First-principles data

| compound | symmetry | case | theory | remark | result |
|---|---|---|---|---|---|
| TaCo₅ | No. 65 | (100)-layered antiferromagnetic order | PBEsol | - | density of states within about 0.4 eV of the Fermi level 1.617 states/eV per atom; largest spin moment on one atom 0.000 μB; energy relative to the ferromagnetic start 41.68 meV per Co atom |
| BaCa3Rh6Cu2 | R3m | -3.6% uniaxial strain along [0001] | r2SCAN+SOC | - | density of states within about 0.4 eV of the Fermi level 0.833 states/eV per atom |
| Ti₃Re₈Al | No. 156 | (0001)-plane biaxial strain: +1.5% | SOGGA | doubtful: the average over energy may be far from the value at the Fermi level itself, and can even change the other way | density of states within about 0.4 eV of the Fermi level 0.833 states/eV per atom |
| Y2HfTiZn12 | P-6m2 | - | r²SCAN | - | density of states within about 0.4 eV of the Fermi level 0.437 states/eV per atom |
| ordered Ta₀.₂₅Nb₀.₇₅N | No. 15 | - | SCAN | - | density of states within about 0.4 eV of the Fermi level 0.193 states/eV per atom |
| LaYMnRh2 | Pmmm | - | optPBE-vdW | - | density of states within about 0.4 eV of the Fermi level 0.847 states/eV per atom; spin polarisation near the Fermi level -26.63 %; largest spin moment on one atom 3.564 μB |
| SnPtS₂Te₂ | No. 44 | -1% [010] uniaxial strain | WC | - | density of states within about 0.4 eV of the Fermi level 0.239 states/eV per atom |
| σ-Ta2Al | P42/mnm | +1.2% biaxial strain in the (110) plane | r²SCAN | - | density of states within about 0.4 eV of the Fermi level 0.583 states/eV per atom; energy relative to the unstrained cell 5.380 meV/atom; mean in-plane stress, positive in tension 4.133 GPa |
| Sn₃Ge₂Pb₇ | No. 156 | - | PBEsol | - | density of states within about 0.4 eV of the Fermi level 0.252 states/eV per atom |
| Mg6Zn4CdSi | Cmmm | - | PBEsol | doubtful | density of states within about 0.4 eV of the Fermi level 0.318 states/eV per atom |
| Ti₃MoCo₂ | No. 164 | keeping the Ti₃MoRh₂ lattice | PBEsol | - | density of states within about 0.4 eV of the Fermi level 0.767 states/eV per atom; spin polarisation near the Fermi level 8.77 % |
| CsRbAg₂Br₆ | No. 119 | - | PBEsol | - | density of states within about 0.4 eV of the Fermi level 0.257 states/eV per atom |